According to r²SCAN+rVV10, a (110)-oriented surface of AgCu2AsTe4 in I-42m, no. 121 has a surface energy of 0.41 J/m².
According to DFT (r2SCAN), a (11-20)-oriented surface of Hf2Ta2Al3 in P6/mmm, no. 191 has a surface energy of 2.15 J/m².
According to DFT (r2SCAN), a (201)-oriented surface of Ta5Mn3 in P-4m2, no. 115 has a surface energy of 2.54 J/m².
According to DFT (r2SCAN), a (0001)-oriented surface of Fe3GaGe2 in P6/mmm, no. 191 has a surface energy of 1.55 J/m².
According to DFT (r2SCAN), a (110)-oriented surface of MgV2O6 in P-1, no. 2 has a surface energy of 0.50 J/m².
According to DFT (r2SCAN), the (210) surface of TaRhP in Pnma has a surface energy of 1.59 J/m².
At the DFT (r2SCAN) level, a (11-20)-oriented surface of Bi6VO12 in R-3, no. 148 (remark: perhaps lowered by a distortion) shows a surface energy of 0.15 J/m².
According to r²SCAN+rVV10, the (411) surface of Hg8In in I4/mmm has a surface energy of 0.49 J/m².
At the r²SCAN+rVV10 level, a (100)-oriented surface of Tl3ScSe3 in P21/m, no. 11 shows a surface energy of 0.24 J/m².
According to r²SCAN+rVV10, a (10-12)-oriented surface of Ni3Be2Si in P-3m1, no. 164 (NSP calculation) has a surface energy of 2.26 J/m².
At the DFT (r2SCAN) level, a (001)-oriented surface of Mg7In5 in C2/m, no. 12 shows a surface energy of 0.47 J/m².
At the DFT (r2SCAN) level, the (301) surface of MgFeCo in Imma shows a surface energy of 1.81 J/m².
According to DFT (r2SCAN), a (010)-oriented surface of TlBrCl in Fmm2, no. 42 has a surface energy of 0.05 J/m².
According to DFT (r2SCAN), the (11-21) surface of YMgIn in P-62m has a surface energy of 1.09 J/m².
At the DFT (r2SCAN) level, the (001) surface of SrRhBi in Pnma (remark: perhaps lowered by a distortion) shows a surface energy of 0.77 J/m².
At the DFT (r2SCAN) level, a (100)-oriented surface of HgCr2O4 in Fd-3m, no. 227 (remark: may be polar) shows a surface energy of 1.17 J/m².
According to DFT (r2SCAN), a (101)-oriented surface of ordered Mg0.5Zn0.5Ga in Pnma, no. 62 (remark: perhaps lowered by a distortion) has a surface energy of 0.81 J/m².
At the r²SCAN+rVV10 level, a (10-10)-oriented surface of C14 MoBe2 shows a surface energy of 3.51 J/m².
According to r²SCAN+rVV10, the (110) surface of In7AlSb8 in F-43m has a surface energy of 0.57 J/m².
According to DFT (r2SCAN), a (110)-oriented surface of GdRhTe in F-43m, no. 216 has a surface energy of 0.94 J/m².
At the r²SCAN+rVV10 level, a (100)-oriented surface of Sc2GeTe4 in C2/m, no. 12 shows a surface energy of 0.29 J/m².
According to DFT (r2SCAN), a (20-1)-oriented surface of Mg2NiTa2O8 in C2/c, no. 15 has a surface energy of 1.33 J/m².
According to DFT (r2SCAN), a (100)-oriented surface of NaTbO2 in I41/amd, no. 141 has a surface energy of 0.83 J/m².
According to DFT (r2SCAN), a (22-1)-oriented surface of Sr3Ta2O8 in C2/c, no. 15 has a surface energy of 0.65 J/m².
According to DFT (r2SCAN), a (100)-oriented surface of Al5As3S3 in Pmm2, no. 25 has a surface energy of 0.71 J/m².
At the r²SCAN+rVV10 level, a (102)-oriented surface of KCuZnTe2 in I-4m2, no. 119 shows a surface energy of 0.35 J/m².
At the DFT (r2SCAN) level, a (110)-oriented surface of FeRh6B3 in Cm, no. 8 shows a surface energy of 2.10 J/m².
At the DFT (r2SCAN) level, the (001) surface of YRhGe2 in Cmcm shows a surface energy of 1.05 J/m².
At the DFT (r2SCAN) level, a (0001)-oriented surface of PaPt2Al in P63/mmc, no. 194 shows a surface energy of 1.82 J/m².
At the DFT (r2SCAN) level, a (001)-oriented surface of Sc5N4 in I4/m, no. 87 shows a surface energy of 1.33 J/m².
At the DFT (r2SCAN) level, a (01-18)-oriented surface of YSbSe3 in R3m, no. 160 shows a surface energy of 0.37 J/m².
According to r²SCAN+rVV10, a (102)-oriented surface of Ca5Au3 in I4/mcm, no. 140 has a surface energy of 0.75 J/m².